- (2×2)-O_fcc/Ir(111) at θ_O = 0.25, F atom (bonded to W, and to Ir of the surface; one of 2 alike) of intact adsorbed WF6, coverage 0.98 per nm²: PBEsol ΔSCF on r2SCAN+rVV10 geometries (remark: its lab check passed, but had no case like this; partly dissociated, with a bond stretched by over 18%; a bond of the surface opens) F 1s binding energy (referenced to the Fermi level, calibrated to one measured line) 683.25 eV
- clean, distorted cubic TaN(100) surface, F atom (in CF2; bonded to C; one of 2 alike) of reacted CF4 (split into CF2 (on Ta) and 2 × F (on Ta)), coverage 0.65 per nm²: RPBE ΔSCF on r2SCAN+rVV10 geometries (remark: its lab check passed, but had no case like this; the thin slab distorts; the surface is metastable, as it has a lower form; the slab is probably too thin, so it may be 0.4 eV off; other products may be lower) F 1s binding energy (referenced to the Fermi level, calibrated to one measured line) 686.74 eV